DFT results

| Formula | Space group | Functional | In-site bond length averaged over the 20 nearest neighbours [Å] |
|---|---|---|---|
| InCu3Se2 | C2/m, No. 12 | r2SCAN | 3.787 |